According to LDA, MgZnO2 (P-4m2) (-1% biaxial strain in the (001) plane) has a volume per atom of 11 A^3/atom.

According to HSE06@PBE, CaBe2As2 (P-3m1) (+1% uniaxial strain along [0001]) has a computed smallest valence-to-conduction band gap at the same k-point of 2.118 eV.